* monoclinic HfO2 [P21/c], In on Hf's site next to La on Hf's site, charge -1, spin 1/2, about C1 symmetry, nucleus: Hf with 7 O at 2.03 to 2.31 Å, 2.16 Å from the atom with the most spin: HSE06 (remark: this charge is never the stable one; the isotropic part lacks core polarization) A_iso(¹⁷⁷Hf) -2.26 MHz, dipolar ¹⁷⁷Hf hyperfine coupling constant T (A∥ = a_iso + 2T) 1.83 MHz
* HfZrO4 [Pc], La on Zr's site next to N on O's site, polar orthorhombic phase, Hf and Zr in alternate (001) planes, charge +1, spin 1/2, on the O site with 2 Hf and 2 Zr at a mean 2.19 Å, about C1 symmetry, nucleus: Hf with 7 O at 1.99 to 2.45 Å and 1 N at 2.14 Å, 2.14 Å from the atom with the most spin: PBEsol on HSE06 geometries (remark: the isotropic part lacks core polarization) A_iso(¹⁷⁷Hf) -14.7 MHz, dipolar ¹⁷⁷Hf hyperfine coupling constant T (A∥ = a_iso + 2T) -0.35 MHz
* tetragonal HfSiO4 [I4_1/amd], nickel replacing hafnium (Ni_Hf), charge 0, spin 1, about C1 symmetry, nucleus: Hf with 8 O at 2.08 to 2.29 Å, 3.28 Å from the atom with the most spin: PBEsol on HSE06 geometries (remark: hardly checked against measurements for such a metal; the isotropic part lacks core polarization) A_iso(¹⁷⁷Hf) -2.10 MHz, dipolar ¹⁷⁷Hf hyperfine coupling constant T (A∥ = a_iso + 2T) 0.10 MHz